Relaxed structures from a DFT study of these cases:
- Mo(C6H6)2 adsorbed on amorphous MoO3 with 4.1 OH per nm² (a model of molybdenum's native oxide)
- the reaction Mo(C6H6)2 → C12H11Mo* + H* (by C-H scission, and then H2O leaves to the gas, taking the surface's OH with it) on amorphous MoO3 with 4.1 OH per nm² (a model of molybdenum's native oxide)
- the reaction Mo(C6H6)2 → Mo(C6H6)* + C6H6 on amorphous MoO3 with 4.1 OH per nm² (a model of molybdenum's native oxide)
- the reaction O-H* + Mo(C6H6)2 → O-Mo(C6H6)(C6H6·H)* on amorphous MoO3 with 4.1 OH per nm² (a model of molybdenum's native oxide)

They can include metastable forms and reference structures, such as a clean host or a free molecule. Learned potentials proposed many of the starting structures, and made any amorphous part.

A slab (C12H18Mo25O75), relaxed in r2SCAN+rVV10 with the first 43 atoms held:
130
Lattice="13 0 0 -6.5 11.2583 0 0 0 32.5" pbc="T T F"
O -2.15 4.494 6
O -0.95 9.185 7.228
O 8.567 1.091 7.396
Mo -2.117 4.834 7.626
O -1.539 6.527 7.747
O 6.435 5.624 7.984
O 9.152 5.327 8.115
O -0.499 4.086 8.322
O 10.257 3.019 8.43
O 5.812 8.746 8.506
O 2.169 2.164 8.592
O 3.189 4.625 8.637
Mo -1.074 8.255 8.609
O 0.763 7.199 8.722
Mo 8.962 1.84 8.828
O 2.924 8.847 8.979
O 7.749 3.328 9.081
Mo 7.602 5.463 9.164
O -2.623 8.65 9.317
O 4.824 2.537 9.488
Mo 2.947 3.269 9.6
O 0.022 9.267 9.84
O 9.829 0.616 9.915
O -0.38 1.605 9.936
O 7.693 7.056 9.885
Mo 1.635 8.255 9.87
Mo -0.29 3.282 9.985
O -5.095 9.765 10.029
O 7.378 1.193 10.089
Mo 6.277 8.704 10.109
O -2.503 11.09 10.23
Mo 6.331 2.698 10.397
O 1.331 3.843 10.587
O 6.424 4.612 10.554
O -1.199 6.78 10.633
O 5.244 7.024 10.683
O 5.21 9.742 10.908
Mo -3.538 9.984 10.949
O 9.081 5.018 10.977
O -1.529 3.874 11.064
O 2.178 7.141 11.236
O 3.85 4.557 11.278
O 2.118 9.838 11.312
O 3.05 2.058 11.452
Mo 9.027 0.25 11.624
O 9.082 2.454 11.692
Mo 4.913 5.757 11.889
O -2.712 8.587 11.977
O 5.966 2.428 12.051
Mo 9.677 4.038 12.271
Mo -1.506 7.233 12.257
O 7.151 8.269 12.386
O -4.085 10.895 12.352
O 10.335 0.201 12.659
O 0.157 7.749 12.767
O 7.562 0.517 12.852
O -2.131 5.744 12.938
O 0.836 1.976 12.985
Mo 2.769 1.691 13.128
O 6.117 5.162 13.109
O 3.89 6.659 13.093
Mo 1.952 7.048 13.199
O 11.095 3.06 13.492
O 4.525 0.761 13.632
O 8.607 4.39 13.606
O 1.44 5.551 13.777
O 3.252 3.111 13.895
Mo 6.292 1.157 13.992
Mo 7.087 8.368 14.118
Mo -0.525 2.214 14.209
O -1.888 8.029 14.449
O 2.176 8.138 14.518
O 6.607 2.8 14.625
O 5.661 9.25 14.663
O -4.497 9.153 14.793
O 11.96 0.69 14.92
O 2.114 0.767 14.915
Mo 6.792 4.744 14.899
O 7.191 6.723 14.9
H -2.252 10.767 14.94
H 2.823 9.453 15.006
O 6.545 0.167 15.33
O 3.286 10.279 15.357
O 0.077 3.208 15.455
H -0.857 4.657 15.758
O 5.399 4.85 15.816
O -2.486 10.401 15.82
H 3.098 5.889 15.886
H 8.551 6.848 15.939
O -1.57 5.292 15.995
Mo -2.464 8.39 16.03
O 8.136 4.572 16.238
Mo 4.852 10.409 16.262
O -3.59 6.873 16.421
Mo -4.4 11.062 16.415
H 2.95 3.493 16.536
C 2.396 5.585 16.649
O 10.328 2.881 16.714
O -6.118 10.653 16.655
Mo 9.925 4.556 16.835
C 2.325 4.224 17.031
H 1.656 7.591 17.018
O -1.168 8.164 17.063
H 10.709 1.431 17.158
C 1.593 6.55 17.305
O 4.845 9.047 17.255
O 10.915 0.478 17.432
O -3.823 9.335 17.405
O 2.468 0.913 17.628
H -4.53 8.787 17.762
H 5.481 6.602 17.967
C 1.454 3.828 18.075
H 1.424 2.789 18.372
H 5.543 4.148 18.439
C 0.725 6.153 18.351
O 9.959 4.916 18.485
C 0.654 4.792 18.733
C 4.978 6.204 18.838
Mo 2.854 5.448 18.871
H 0.121 6.893 18.855
C 5.005 4.81 19.104
H 4.162 8.124 19.419
H -0.003 4.494 19.54
C 4.216 7.072 19.664
C 4.266 4.282 20.196
H 4.246 3.214 20.366
C 3.48 6.544 20.757
C 3.503 5.15 21.023
H 2.864 7.199 21.36
H 2.907 4.741 21.828

A slab (C12H18Mo25O75), relaxed in r2SCAN+rVV10 with the first 43 atoms held:
130
Lattice="13 0 0 -6.5 11.2583 0 0 0 32.5" pbc="T T F"
O -2.15 4.494 6
O -0.95 9.185 7.228
O 8.567 1.091 7.396
Mo -2.117 4.834 7.626
O -1.539 6.527 7.747
O 6.435 5.624 7.984
O 9.152 5.327 8.115
O -0.499 4.086 8.322
O 10.257 3.019 8.43
O 5.812 8.746 8.506
O 2.169 2.164 8.592
O 3.189 4.625 8.637
Mo -1.074 8.255 8.609
O 0.763 7.199 8.722
Mo 8.962 1.84 8.828
O 2.924 8.847 8.979
O 7.749 3.328 9.081
Mo 7.602 5.463 9.164
O -2.623 8.65 9.317
O 4.824 2.537 9.488
Mo 2.947 3.269 9.6
O 0.022 9.267 9.84
O 9.829 0.616 9.915
O -0.38 1.605 9.936
O 7.693 7.056 9.885
Mo 1.635 8.255 9.87
Mo -0.29 3.282 9.985
O -5.095 9.765 10.029
O 7.378 1.193 10.089
Mo 6.277 8.704 10.109
O -2.503 11.09 10.23
Mo 6.331 2.698 10.397
O 1.331 3.843 10.587
O 6.424 4.612 10.554
O -1.199 6.78 10.633
O 5.244 7.024 10.683
O 5.21 9.742 10.908
Mo -3.538 9.984 10.949
O 9.081 5.018 10.977
O -1.529 3.874 11.064
O 2.178 7.141 11.236
O 3.85 4.557 11.278
O 2.118 9.838 11.312
O 3.042 2.033 11.417
Mo 9.036 0.252 11.633
O 9.092 2.456 11.704
Mo 4.914 5.757 11.887
O 5.97 2.414 12.049
O -2.72 8.585 11.972
Mo 9.713 4.042 12.249
Mo -1.503 7.244 12.256
O 7.157 8.302 12.411
O -4.087 10.89 12.359
O 10.354 0.204 12.658
O 0.155 7.774 12.757
O 7.594 0.521 12.893
O -2.132 5.757 12.949
O 0.82 1.938 12.963
Mo 2.772 1.667 13.093
O 3.87 6.65 13.099
O 6.076 5.168 13.167
Mo 1.952 7.082 13.202
O 11.101 3.074 13.514
O 4.498 0.77 13.642
O 8.594 4.407 13.587
O 3.234 3.111 13.836
O 1.42 5.599 13.813
Mo 6.298 1.158 14.005
Mo 7.112 8.39 14.146
Mo -0.514 2.202 14.206
O -1.874 8.098 14.442
O 2.191 8.2 14.495
O 6.652 2.802 14.599
O 5.66 9.218 14.741
Mo 7.001 4.725 14.799
O -4.489 9.213 14.84
O 11.967 0.692 14.939
O 2.091 0.812 14.939
O 7.274 6.738 14.875
H 3.546 4.98 14.953
H 2.818 9.485 15.023
H -2.269 10.861 14.956
O 6.489 0.242 15.414
O 0.142 3.198 15.427
O 3.285 10.296 15.41
H -0.704 4.736 15.763
O -2.487 10.487 15.842
H 8.663 6.852 15.929
C 3.261 5.102 15.985
Mo -2.425 8.463 16.032
H 2.324 3.159 16.085
O 5.818 4.755 16.121
O -1.383 5.367 16.082
O 8.441 4.518 16.158
H 4.246 7.025 16.171
Mo 4.855 10.412 16.306
O -3.504 6.932 16.447
Mo -4.414 11.088 16.424
C 2.619 4.043 16.625
C 3.672 6.268 16.688
O -6.115 10.641 16.677
O 10.603 2.906 16.863
Mo 10.115 4.573 16.885
O -1.113 8.261 17.049
H 7.187 2.697 17.101
H 10.836 1.492 17.214
O 4.827 9.07 17.335
O -3.788 9.392 17.44
O 10.957 0.499 17.456
H 5.163 1.297 17.48
O 2.415 0.964 17.643
Mo 4.644 4.373 17.753
H -4.492 8.817 17.757
C 6.522 2.926 17.923
C 2.36 4.171 18.01
C 5.363 2.166 18.092
C 3.445 6.392 18.056
H 1.863 3.36 18.524
H 7.642 4.708 18.463
O 9.944 4.987 18.528
H 3.764 7.28 18.583
C 6.78 4.097 18.694
C 2.767 5.331 18.712
C 4.464 2.559 19.122
H 3.563 1.982 19.268
C 5.898 4.483 19.709
H 2.571 5.407 19.773
C 4.762 3.669 19.95
H 6.095 5.356 20.313
H 4.064 3.948 20.727

A slab (C12H18Mo25O75), relaxed in r2SCAN+rVV10 with the first 43 atoms held:
130
Lattice="13 0 0 -6.5 11.2583 0 0 0 32.5" pbc="T T F"
O -2.15 4.494 6
O -0.95 9.185 7.228
O 8.567 1.091 7.396
Mo -2.117 4.834 7.626
O -1.539 6.527 7.747
O 6.435 5.624 7.984
O 9.152 5.327 8.115
O -0.499 4.086 8.322
O 10.257 3.019 8.43
O 5.812 8.746 8.506
O 2.169 2.164 8.592
O 3.189 4.625 8.637
Mo -1.074 8.255 8.609
O 0.763 7.199 8.722
Mo 8.962 1.84 8.828
O 2.924 8.847 8.979
O 7.749 3.328 9.081
Mo 7.602 5.463 9.164
O -2.623 8.65 9.317
O 4.824 2.537 9.488
Mo 2.947 3.269 9.6
O 0.022 9.267 9.84
O 9.829 0.616 9.915
O -0.38 1.605 9.936
O 7.693 7.056 9.885
Mo 1.635 8.255 9.87
Mo -0.29 3.282 9.985
O -5.095 9.765 10.029
O 7.378 1.193 10.089
Mo 6.277 8.704 10.109
O -2.503 11.09 10.23
Mo 6.331 2.698 10.397
O 1.331 3.843 10.587
O 6.424 4.612 10.554
O -1.199 6.78 10.633
O 5.244 7.024 10.683
O 5.21 9.742 10.908
Mo -3.538 9.984 10.949
O 9.081 5.018 10.977
O -1.529 3.874 11.064
O 2.178 7.141 11.236
O 3.85 4.557 11.278
O 2.118 9.838 11.312
O 3.011 2.033 11.394
Mo 9.034 0.253 11.635
O 9.098 2.452 11.697
Mo 4.904 5.765 11.894
O -2.717 8.583 11.989
O 5.997 2.43 12.056
Mo 9.715 4.038 12.246
Mo -1.508 7.236 12.259
O -4.104 10.888 12.346
O 7.177 8.304 12.409
O 10.348 0.199 12.665
O 0.149 7.793 12.747
O 7.596 0.523 12.92
O -2.132 5.737 12.938
O 0.802 1.885 12.992
Mo 2.764 1.673 13.075
O 3.861 6.656 13.1
O 6.072 5.176 13.162
Mo 1.94 7.109 13.2
O 4.514 0.832 13.494
O 11.09 3.057 13.523
O 8.588 4.39 13.584
O 3.186 3.134 13.809
O 1.41 5.638 13.84
Mo 6.253 1.172 13.961
Mo 7.182 8.378 14.146
Mo -0.533 2.172 14.223
O -1.846 7.972 14.494
O 2.203 8.243 14.472
O 6.622 2.792 14.598
Mo 7.004 4.713 14.799
O -4.409 9.204 14.807
O 5.742 9.196 14.783
O 2.243 0.776 14.939
H 3.584 5.003 14.91
O 7.339 6.718 14.865
O 11.97 0.66 14.959
H 2.906 9.45 15.096
O 6.301 0.223 15.405
O 0.152 3.157 15.439
O 3.383 10.207 15.564
H -1.498 10.796 15.735
H -0.698 4.648 15.803
C 3.271 5.144 15.931
H 8.68 6.763 15.942
H 2.354 3.192 16.045
O -2.349 10.324 16.003
O 5.811 4.775 16.107
O -1.383 5.277 16.116
H 4.244 7.077 16.101
Mo -2.373 8.328 16.098
O 8.428 4.44 16.16
Mo 4.989 10.377 16.385
Mo -4.264 11.035 16.407
O -3.497 6.813 16.481
C 2.624 4.09 16.575
C 3.657 6.329 16.618
O -5.993 10.68 16.654
O 10.592 2.813 16.83
Mo 10.102 4.482 16.89
O -1.057 8.07 17.098
H 10.904 1.447 17.247
H 7.167 2.784 17.206
O 5.046 9.043 17.426
O -3.835 9.245 17.409
O 11.091 0.469 17.527
O 2.61 0.889 17.634
H 5.141 1.397 17.644
H -4.598 8.696 17.617
Mo 4.613 4.473 17.749
C 2.327 4.245 17.949
C 6.494 3.051 18.011
C 3.386 6.48 17.976
C 5.338 2.295 18.212
H 1.82 3.443 18.469
H 7.605 4.861 18.464
O 9.932 4.857 18.542
H 3.687 7.378 18.495
C 2.695 5.428 18.634
C 6.742 4.262 18.721
C 4.425 2.736 19.208
H 3.527 2.161 19.376
C 5.847 4.696 19.706
H 2.465 5.527 19.685
C 4.71 3.892 19.978
H 6.034 5.602 20.264
H 4.006 4.21 20.733

A slab (C12H18Mo25O75), relaxed in r2SCAN+rVV10 with the first 43 atoms held:
130
Lattice="13 0 0 -6.5 11.2583 0 0 0 32.5" pbc="T T F"
O -2.15 4.494 6
O -0.95 9.185 7.228
O 8.567 1.091 7.396
Mo -2.117 4.834 7.626
O -1.539 6.527 7.747
O 6.435 5.624 7.984
O 9.152 5.327 8.115
O -0.499 4.086 8.322
O 10.257 3.019 8.43
O 5.812 8.746 8.506
O 2.169 2.164 8.592
O 3.189 4.625 8.637
Mo -1.074 8.255 8.609
O 0.763 7.199 8.722
Mo 8.962 1.84 8.828
O 2.924 8.847 8.979
O 7.749 3.328 9.081
Mo 7.602 5.463 9.164
O -2.623 8.65 9.317
O 4.824 2.537 9.488
Mo 2.947 3.269 9.6
O 0.022 9.267 9.84
O 9.829 0.616 9.915
O -0.38 1.605 9.936
O 7.693 7.056 9.885
Mo 1.635 8.255 9.87
Mo -0.29 3.282 9.985
O -5.095 9.765 10.029
O 7.378 1.193 10.089
Mo 6.277 8.704 10.109
O -2.503 11.09 10.23
Mo 6.331 2.698 10.397
O 1.331 3.843 10.587
O 6.424 4.612 10.554
O -1.199 6.78 10.633
O 5.244 7.024 10.683
O 5.21 9.742 10.908
Mo -3.538 9.984 10.949
O 9.081 5.018 10.977
O -1.529 3.874 11.064
O 2.178 7.141 11.236
O 3.85 4.557 11.278
O 2.118 9.838 11.312
O 3.044 2.056 11.46
Mo 9.029 0.25 11.626
O 9.095 2.453 11.697
Mo 4.91 5.76 11.886
O -2.703 8.593 11.984
O 5.965 2.426 12.05
Mo 9.686 4.041 12.269
Mo -1.5 7.236 12.257
O 7.159 8.288 12.379
O -4.087 10.894 12.352
O 10.336 0.195 12.662
O 0.161 7.748 12.768
O 7.565 0.521 12.856
O -2.126 5.747 12.942
O 0.844 1.972 13.026
Mo 2.779 1.687 13.137
O 6.142 5.178 13.076
O 3.887 6.655 13.096
Mo 1.952 7.017 13.2
O 11.116 3.071 13.509
O 4.527 0.749 13.632
O 8.625 4.385 13.611
O 1.417 5.503 13.716
O 3.267 3.108 13.896
Mo 6.289 1.157 13.993
Mo 7.1 8.375 14.112
Mo -0.52 2.218 14.243
O -1.88 8.021 14.475
O 6.58 2.807 14.618
O 2.145 8.064 14.557
O 5.664 9.235 14.67
O -4.489 9.166 14.791
O 11.947 0.691 14.925
Mo 6.773 4.75 14.876
O 7.224 6.725 14.873
O 2.144 0.774 14.956
H 2.812 9.397 15.034
H -2.226 10.74 14.994
O 6.546 0.174 15.337
O 3.284 10.222 15.367
O 0.079 3.198 15.514
O 5.362 4.913 15.739
H -0.9 4.595 15.805
H 8.544 6.831 15.916
O -2.473 10.376 15.869
H 1.7 5.442 15.954
O -1.587 5.252 16.059
Mo -2.462 8.359 16.058
O 8.086 4.554 16.241
Mo 4.851 10.38 16.269
O -3.602 6.843 16.412
Mo -4.402 11.037 16.434
H 2.273 3.118 16.605
O -6.124 10.63 16.643
O 10.279 2.855 16.713
C 2.46 5.272 16.704
Mo 9.861 4.528 16.841
H 10.678 1.405 17.138
C 2.79 3.945 17.071
H 2.833 7.377 17.071
O -1.178 8.086 17.1
C 3.1 6.364 17.339
O 4.853 9.044 17.292
O 10.906 0.462 17.423
O -3.841 9.293 17.414
O 2.428 0.867 17.678
H -4.553 8.742 17.754
C 3.747 3.707 18.086
H -0.659 5.943 18.149
H 3.958 2.69 18.387
C 4.061 6.127 18.352
H -0.42 3.476 18.508
O 9.864 4.874 18.495
C 4.382 4.799 18.729
H 4.529 6.967 18.847
Mo 2.117 5.065 18.934
C -0.083 5.57 18.984
C 0.059 4.172 19.186
H 5.097 4.619 19.521
H 0.517 7.544 19.636
C 0.596 6.482 19.83
C 0.88 3.687 20.238
H 1.025 2.621 20.358
C 1.42 5.999 20.881
C 1.559 4.601 21.086
H 1.969 6.694 21.502
H 2.215 4.231 21.863

A slab (C12H18Mo25O75), relaxed in r2SCAN+rVV10 with the first 43 atoms held:
130
Lattice="13 0 0 -6.5 11.2583 0 0 0 32.5" pbc="T T F"
O -2.15 4.494 6
O -0.95 9.185 7.228
O 8.567 1.091 7.396
Mo -2.117 4.834 7.626
O -1.539 6.527 7.747
O 6.435 5.624 7.984
O 9.152 5.327 8.115
O -0.499 4.086 8.322
O 10.257 3.019 8.43
O 5.812 8.746 8.506
O 2.169 2.164 8.592
O 3.189 4.625 8.637
Mo -1.074 8.255 8.609
O 0.763 7.199 8.722
Mo 8.962 1.84 8.828
O 2.924 8.847 8.979
O 7.749 3.328 9.081
Mo 7.602 5.463 9.164
O -2.623 8.65 9.317
O 4.824 2.537 9.488
Mo 2.947 3.269 9.6
O 0.022 9.267 9.84
O 9.829 0.616 9.915
O -0.38 1.605 9.936
O 7.693 7.056 9.885
Mo 1.635 8.255 9.87
Mo -0.29 3.282 9.985
O -5.095 9.765 10.029
O 7.378 1.193 10.089
Mo 6.277 8.704 10.109
O -2.503 11.09 10.23
Mo 6.331 2.698 10.397
O 1.331 3.843 10.587
O 6.424 4.612 10.554
O -1.199 6.78 10.633
O 5.244 7.024 10.683
O 5.21 9.742 10.908
Mo -3.538 9.984 10.949
O 9.081 5.018 10.977
O -1.529 3.874 11.064
O 2.178 7.141 11.236
O 3.85 4.557 11.278
O 2.118 9.838 11.312
O 3.011 2.033 11.394
Mo 9.034 0.254 11.635
O 9.098 2.452 11.696
Mo 4.904 5.764 11.894
O -2.716 8.583 11.989
O 5.997 2.43 12.056
Mo 9.714 4.037 12.246
Mo -1.508 7.237 12.259
O -4.104 10.888 12.346
O 7.179 8.303 12.408
O 10.348 0.2 12.665
O 0.149 7.792 12.748
O 7.595 0.522 12.919
O -2.132 5.738 12.938
O 0.802 1.885 12.993
Mo 2.763 1.672 13.075
O 3.861 6.656 13.1
O 6.073 5.177 13.162
Mo 1.94 7.107 13.2
O 4.514 0.832 13.494
O 11.091 3.057 13.522
O 8.588 4.39 13.584
O 3.186 3.133 13.808
O 1.41 5.634 13.837
Mo 6.253 1.172 13.961
Mo 7.183 8.378 14.145
Mo -0.533 2.172 14.223
O -1.845 7.974 14.496
O 2.202 8.24 14.474
O 6.622 2.792 14.598
Mo 7.004 4.713 14.799
O -4.408 9.204 14.806
O 5.742 9.197 14.778
O 2.242 0.775 14.94
H 3.582 5 14.911
O 7.339 6.719 14.865
O 11.969 0.66 14.959
H 2.903 9.445 15.093
O 6.302 0.224 15.405
O 0.152 3.157 15.439
O 3.382 10.205 15.558
H -1.5 10.797 15.735
H -0.697 4.65 15.803
C 3.268 5.138 15.933
H 8.681 6.764 15.942
H 2.359 3.183 16.043
O -2.349 10.325 16.005
O 5.81 4.775 16.107
O -1.382 5.278 16.116
H 4.235 7.074 16.106
Mo -2.372 8.329 16.099
O 8.427 4.442 16.16
Mo 4.987 10.374 16.38
Mo -4.266 11.035 16.408
O -3.497 6.814 16.481
C 2.626 4.081 16.575
C 3.651 6.322 16.622
O -5.995 10.678 16.654
O 10.591 2.814 16.827
Mo 10.103 4.482 16.889
O -1.057 8.071 17.101
H 10.903 1.439 17.247
H 7.171 2.786 17.203
O 5.042 9.038 17.42
O -3.836 9.245 17.41
O 11.088 0.463 17.526
O 2.606 0.888 17.636
H 5.149 1.393 17.64
H -4.599 8.695 17.617
Mo 4.613 4.468 17.749
C 2.328 4.231 17.949
C 6.498 3.049 18.008
C 3.38 6.47 17.98
C 5.344 2.29 18.209
H 1.825 3.427 18.467
H 7.604 4.861 18.463
O 9.932 4.856 18.541
H 3.678 7.368 18.502
C 2.692 5.415 18.636
C 6.743 4.26 18.72
C 4.431 2.728 19.206
H 3.534 2.15 19.374
C 5.848 4.691 19.706
H 2.462 5.511 19.688
C 4.713 3.884 19.977
H 6.033 5.597 20.265
H 4.009 4.198 20.734

A slab (C12H18Mo25O75, net moment 2 μB), relaxed in r2SCAN+rVV10 with the first 43 atoms held:
130
Lattice="13 0 0 -6.5 11.2583 0 0 0 32.5" pbc="T T F"
O -2.15 4.494 6
O -0.95 9.185 7.228
O 8.567 1.091 7.396
Mo -2.117 4.834 7.626
O -1.539 6.527 7.747
O 6.435 5.624 7.984
O 9.152 5.327 8.115
O -0.499 4.086 8.322
O 10.257 3.019 8.43
O 5.812 8.746 8.506
O 2.169 2.164 8.592
O 3.189 4.625 8.637
Mo -1.074 8.255 8.609
O 0.763 7.199 8.722
Mo 8.962 1.84 8.828
O 2.924 8.847 8.979
O 7.749 3.328 9.081
Mo 7.602 5.463 9.164
O -2.623 8.65 9.317
O 4.824 2.537 9.488
Mo 2.947 3.269 9.6
O 0.022 9.267 9.84
O 9.829 0.616 9.915
O -0.38 1.605 9.936
O 7.693 7.056 9.885
Mo 1.635 8.255 9.87
Mo -0.29 3.282 9.985
O -5.095 9.765 10.029
O 7.378 1.193 10.089
Mo 6.277 8.704 10.109
O -2.503 11.09 10.23
Mo 6.331 2.698 10.397
O 1.331 3.843 10.587
O 6.424 4.612 10.554
O -1.199 6.78 10.633
O 5.244 7.024 10.683
O 5.21 9.742 10.908
Mo -3.538 9.984 10.949
O 9.081 5.018 10.977
O -1.529 3.874 11.064
O 2.178 7.141 11.236
O 3.85 4.557 11.278
O 2.118 9.838 11.312
O 3.042 2.028 11.424
Mo 9.036 0.263 11.638
O 9.094 2.429 11.696
Mo 4.905 5.763 11.899
O 5.957 2.422 12.048
O -2.738 8.574 11.971
Mo 9.721 4.036 12.236
Mo -1.51 7.246 12.254
O 7.147 8.311 12.416
O -4.083 10.889 12.361
O 10.336 0.19 12.685
O 0.155 7.79 12.749
O 7.554 0.516 12.866
O 0.82 1.926 12.963
O -2.135 5.769 12.959
Mo 2.765 1.665 13.095
O 6.056 5.153 13.149
O 3.867 6.665 13.092
Mo 1.929 7.094 13.192
O 11.104 3.067 13.522
O 8.582 4.392 13.575
O 4.497 0.774 13.655
O 3.225 3.114 13.829
O 1.415 5.607 13.803
Mo 6.293 1.151 14.01
Mo -0.515 2.194 14.211
Mo 7.128 8.399 14.151
O -1.856 8.117 14.44
O 2.189 8.191 14.497
O 6.664 2.774 14.624
Mo 7.059 4.73 14.803
O -4.478 9.237 14.818
O 5.665 9.208 14.755
O 2.095 0.818 14.949
H 3.541 4.997 14.942
O 7.314 6.757 14.884
O 11.969 0.688 14.954
H 2.818 9.475 15.04
H -2.256 10.869 14.966
O 6.544 0.188 15.376
O 0.148 3.197 15.423
O 3.292 10.278 15.434
H -0.664 4.737 15.755
H 8.693 6.864 15.933
O -2.471 10.494 15.852
C 3.247 5.115 15.972
Mo -2.392 8.473 16.038
H 2.328 3.164 16.069
O 8.472 4.521 16.15
O 5.801 4.822 16.096
O -1.341 5.373 16.074
H 4.209 7.049 16.156
Mo 4.869 10.394 16.314
O -3.467 6.934 16.443
Mo -4.402 11.089 16.432
C 2.614 4.05 16.609
C 3.638 6.291 16.673
O -6.099 10.634 16.682
O 10.633 2.916 16.852
Mo 10.161 4.58 16.874
O -1.072 8.264 17.041
H 7.164 2.706 17.063
H 10.87 1.463 17.225
O 4.849 9.062 17.352
O -3.773 9.383 17.43
O 10.98 0.483 17.474
H 5.146 1.314 17.487
O 2.422 0.958 17.657
Mo 4.634 4.394 17.73
H -4.471 8.804 17.754
C 6.51 2.947 17.891
C 2.358 4.173 17.996
C 3.413 6.41 18.039
C 5.353 2.193 18.083
H 7.632 4.739 18.392
H 1.869 3.358 18.51
O 10.005 5 18.514
C 6.778 4.127 18.645
H 3.724 7.298 18.569
C 2.756 5.336 18.699
C 4.464 2.602 19.117
H 3.567 2.026 19.285
C 5.911 4.526 19.668
H 2.562 5.409 19.76
C 4.776 3.72 19.931
H 6.119 5.406 20.26
H 4.091 4.008 20.716

A slab (C12H18Mo25O75), relaxed in r2SCAN+rVV10 with the first 43 atoms held:
130
Lattice="13 0 0 -6.5 11.2583 0 0 0 32.5" pbc="T T F"
O -2.151 4.494 6
O -0.95 9.185 7.229
O 8.567 1.091 7.396
Mo -2.117 4.834 7.626
O -1.539 6.527 7.747
O 6.435 5.624 7.984
O 9.152 5.327 8.115
O -0.499 4.087 8.322
O 10.257 3.019 8.43
O 5.813 8.746 8.506
O 2.169 2.164 8.592
O 3.189 4.625 8.637
Mo -1.074 8.255 8.609
O 0.763 7.199 8.722
Mo 8.963 1.84 8.828
O 2.924 8.847 8.979
O 7.749 3.328 9.081
Mo 7.602 5.463 9.164
O -2.623 8.65 9.317
O 4.824 2.537 9.488
Mo 2.947 3.269 9.6
O 0.022 9.267 9.84
O 9.829 0.616 9.915
O -0.38 1.605 9.937
O 7.693 7.056 9.885
Mo 1.635 8.255 9.87
Mo -0.291 3.282 9.985
O -5.095 9.765 10.029
O 7.378 1.193 10.089
Mo 6.277 8.704 10.109
O -2.503 11.09 10.23
Mo 6.331 2.698 10.397
O 1.331 3.843 10.587
O 6.424 4.612 10.554
O -1.199 6.78 10.633
O 5.244 7.024 10.683
O 5.21 9.742 10.908
Mo -3.538 9.984 10.949
O 9.081 5.018 10.977
O -1.529 3.874 11.064
O 2.178 7.141 11.236
O 3.85 4.557 11.278
O 2.118 9.838 11.312
O 3.028 2.051 11.444
Mo 9.032 0.256 11.624
O 9.097 2.445 11.666
Mo 4.919 5.754 11.883
O -2.699 8.586 11.986
O 5.979 2.443 12.055
Mo 9.672 4.027 12.268
Mo -1.503 7.238 12.262
O -4.089 10.893 12.339
O 7.148 8.27 12.359
O 10.349 0.212 12.647
O 7.574 0.539 12.84
O 0.196 7.735 12.771
O -2.152 5.765 12.938
O 0.825 2.035 12.99
Mo 2.759 1.718 13.138
O 6.092 5.181 13.105
O 3.862 6.695 13.07
Mo 1.957 7.005 13.156
O 11.093 3.108 13.517
O 4.538 0.779 13.604
O 8.582 4.35 13.584
O 1.452 5.484 13.613
O 3.274 3.144 13.859
Mo 6.289 1.161 13.986
Mo 7.141 8.328 14.101
Mo -0.524 2.253 14.232
O -1.849 8.025 14.458
O 2.153 8.035 14.637
O 6.591 2.769 14.667
O 5.691 9.09 14.727
H 2.642 8.933 14.759
O -4.468 9.167 14.751
O 11.929 0.724 14.913
O 2.127 0.781 14.851
Mo 6.795 4.75 14.93
O 7.329 6.681 14.86
H -2.233 10.744 14.93
O 3.36 10.175 15.134
O 6.559 0.124 15.294
O 0.083 3.217 15.498
O 5.399 4.911 15.815
O -2.469 10.397 15.814
H -0.872 4.595 15.925
H 8.595 6.825 15.908
Mo -2.449 8.391 16.038
O -1.579 5.245 16.137
Mo 4.761 10.405 16.101
O 8.163 4.538 16.263
H 1.257 9.595 16.334
O -3.567 6.88 16.431
Mo -4.414 11.077 16.375
O -6.119 10.701 16.593
O 10.293 2.875 16.968
Mo 9.888 4.559 16.969
O -1.166 8.169 17.088
H 10.61 1.462 17.294
O 4.84 9.113 17.402
O -3.855 9.337 17.371
C 1.45 9.607 17.394
O 10.818 0.475 17.452
H 2.226 7.597 17.456
H 7.526 0.459 17.569
O 2.466 0.93 17.578
H -4.586 8.778 17.655
C 1.982 8.476 18.038
C 1.324 10.823 18.099
Mo 3.422 10.15 18.478
O 9.822 5.011 18.595
H 0.796 1.623 19.399
H -4.854 10.573 19.4
C 2.192 8.482 19.454
C 1.474 10.831 19.527
C 0.145 0.819 19.719
C -5.876 10.759 19.7
H 2.546 7.596 19.961
H 7.799 0.479 20.089
C 11.863 1.084 20.147
H 6.679 8.694 20.059
C 6.309 9.713 20.072
H 11.492 2.102 20.175
C 1.861 9.648 20.175
C 4.996 9.961 20.512
C 11.026 0.032 20.559
H 4.446 9.165 20.995
H 10.104 0.268 21.07
H 2.025 9.667 21.246
